PBEsol run on calcium tin telluride CaSn2Te3, (001)-oriented slab, thickness ≈ 13 Å, indexed as {110} in the underlying cubic cell, Se substituted for the outermost Te finished: electron affinity (EA) = 4.39 eV
r2SCAN+D3(BJ) run on TeSe2 (C2/m), nanosheet, 2-layer stack finished: electron affinity (EA) = 4.01 eV
r2SCAN+D3(BJ) run on scandium silver selenide ScAgSe2 (P2_12_12_1), (100) surface plane, 9.9 Å thin film finished: electron affinity (EA) = 4.28 eV
PBEsol run on ordered In0.5GaAl0.5O3 (R-3), (11-20) surface plane, 5.2 Å thin film finished: electron affinity (EA) = 5.04 eV
PBEsol run on Na2HOBr (P21/m), (010) surface, 5.6 Å film finished: electron affinity (EA) = 2.03 eV
HISS run on α-cristobalite GeO2 (P41212), (101) surface, 4.1 Å film finished: electron affinity (EA) = 3.77 eV
PBEsol run on Ga5PAs4 (Imm2), (100) surface, 4.0 Å film finished: electron affinity (EA) = 3.71 eV
r²SCAN run on ordered Mg0.2Cd0.4Zn0.4S (Imm2), (100) surface plane, 7.9 Å thin film finished: electron affinity (EA) = 3.75 eV
r²SCAN run on MgCu2SiS4 (I-42m), (100) surface plane, 5.4 Å thin film finished: electron affinity (EA) = 4.06 eV
HSE06 run on Sr3GeO (Pnma), (001) surface plane, 14.1 Å thin film finished: electron affinity (EA) = 1.54 eV
r2SCAN-L run on barium calcium fluoride Ba2CaF6 (Immm), (010) surface plane, 11.9 Å thin film finished: electron affinity (EA) = 2.80 eV
MS0 run on PoBiBr (P3m1), nanosheet, 2-layer stack (remark: doubtful) finished: electron affinity (EA) = 3.83 eV
PBEsol run on ordered Sr0.2Ca0.8S (C2/m), (110) surface plane, 11.4 Å thin film finished: electron affinity (EA) = 2.51 eV
HSE06 run on GdCuO2 (R-3m), (11-20) surface, 5.4 Å film finished: electron affinity (EA) = 1.46 eV
PBEsol run on Ga3Al2NP4 (Cm), (010) surface, 3.7 Å film finished: electron affinity (EA) = 3.64 eV
HSE06 run on indium manganese zirconium selenide In2MnZr2Se6 (C2/m), (010) surface plane, 11.3 Å thin film finished: electron affinity (EA) = 4.34 eV
HSE03 run on CdHgZn3Se5 (Imm2), (100) surface, 4.1 Å film finished: electron affinity (EA) = 3.45 eV
N12-SX run on strontium platinum hydride Sr2PtH6 (Cmce), (110) surface plane, 5.1 Å thin film finished: electron affinity (EA) = 1.42 eV
r2SCAN+D3(BJ)-ATM run on MoSTe (Pmmn), nanosheet, 1-layer finished: electron affinity (EA) = 4.05 eV
HSE06 run on AgInSeTe (Cc), (010) surface plane, 8.8 Å thin film finished: electron affinity (EA) = 4.08 eV
LDA run on ordered WSe0.5Te1.5 (Pmc2_1), nanosheet, 2-layer stack (remark: doubtful) finished: electron affinity (EA) = 3.66 eV
PBEsol run on YBO2Se (Cmc21), (100) surface, 11.2 Å film finished: electron affinity (EA) = 2.51 eV
PBEsol run on potassium lithium sulfide KLiS (P6_3/mmc), (11-20) surface plane, 8.3 Å thin film finished: electron affinity (EA) = 1.78 eV
rev-vdW-DF2 run on HfSn2S6 (C2/m), sheet, 2 layers finished: electron affinity (EA) = 5.85 eV
PBEsol run on barium iridium platinum oxide BaIrPtO6 (P312), (11-20) surface plane, 7.9 Å thin film finished: electron affinity (EA) = 5.43 eV
SCAN run on HfZrSSe3 (Cm), sheet, 1 layer finished: electron affinity (EA) = 5.10 eV
optB88-vdW run on Pb3Sn2S4Se (I4mm), (100) surface plane, 6.2 Å thin film (remark: doubtful: the cells may differ in a second way, such as a distortion that only some of them made, so their differences needn't come from the stated change) finished: electron affinity (EA) = 3.92 eV
r2SCAN+D3(BJ)+SOC run on ordered Sn0.25Ge0.75 (I-42d), (110) surface plane, H-terminated 10.4 Å slab finished: electron affinity (EA) = 3.64 eV
HSEsol run on K3F2Br (Immm), (100) surface, 6.4 Å film finished: electron affinity (EA) = 1.16 eV
r2SCAN+rVV10 run on PbSnSSe (R3m), (11-20) surface plane, 6.3 Å thin film (remark: doubtful: the cells may differ in a second way, such as a distortion that only some of them made, so their differences needn't come from the stated change) finished: electron affinity (EA) = 3.91 eV
rVV10 run on CrGe2F6 (P-1), nanosheet, 2-layer stack finished: electron affinity (EA) = 2.72 eV
PBEsol run on scandium vanadium oxide ScVO4 (P2/c), (010) surface plane, 15.6 Å thin film finished: electron affinity (EA) = 5.58 eV